Simulation summary

DFT-r2SCAN gives Al2 Pt8 Rh1(100) [C2/m] (13.3 Å slab) a D(E) averaged from about 0.2 eV below to about 0.2 eV above EF of 0.924 states/eV per atom.